Computed values

1. Ti2Cr in Cmcm, at 8 GPa: AM05 calculated band gap 0.00 eV
2. CuAl3 in P-3m1: SG4 density of states within about 0.2 eV of the Fermi level 0.307 states/eV per atom, mean Fermi velocity 10.81 10⁵ m/s, Drude plasma energy (mean over directions) 9.151 eV, Drude plasma energy (in the basal plane) 8.868 eV, Drude plasma energy (along c) 9.693 eV, resistivity times mean free path, ρλ (mean over directions) 7.405 10⁻¹⁶ Ω m²
3. beta-silicon carbide: PBEsol on HSE06 bands + spin-orbit coupling electron mobility at 300 K (mean over directions) 2164 cm²/(V s), hole mobility at 300 K (mean over directions) 174.3 cm²/(V s); vs experiment: electron mobility 1000 cm²/(V s) (3C, 300 K, Hall mobility), hole mobility 50 cm²/(V s) (β (cubic))
4. Ti2Rh4SiGe in Cmmm, (001)-plane biaxial strain: +1.5%, cell clamped out of plane: HSE06 hybrid DFT density of states within about 0.2 eV of the Fermi level 0.111 states/eV per atom, energy relative to the unstrained cell 10.96 meV/atom, mean in-plane stress, positive in tension 8.262 GPa
5. TaWS4 in P-6m2: rVV10 formation energy -1.01 eV/atom
6. TiPtNi2 in P4/mmm: HSE06 hybrid DFT calculated band gap 0.00 eV
7. NaS in R3m, on the lattice of NaSe: PBEsol+D3+SOC calculated smallest direct gap 0.980 eV
8. ordered W0.75Mo0.25 in Pmm2: r2SCAN meta-GGA lattice constant a 5.053 Å, lattice constant b 5.053 Å, lattice constant c 5.034 Å, density 16.73 g/cm³, mean distance to the nearest neighbour 2.596 Å
9. Rb2InBiI6 in R-3: r2SCAN meta-GGA lowest optical phonon at the zone centre (negative if imaginary) 21.66 cm⁻¹
10. GaPbS in R-3m: optB88-vdW volume 26.6 Å³/atom
11. SrHfO3 in C2/m: r2SCAN meta-GGA volume 15.1 Å³/atom
12. phenacite-type germanium(IV) nitride, [1-100]–[11-20] shear strain: +1.2%: EV93 calculated smallest direct gap 2.555 eV